Computed values

HSE06 predicts that Zr2TiPdNi3P4 (space group Pm) (remark: doubtful: it includes the strain energy of another functional's geometry) has an alloy formation enthalpy from the Pm parent compounds Zr3PdNi3P4 and Ti3PdNi3P4 of 16.23 meV atom⁻¹.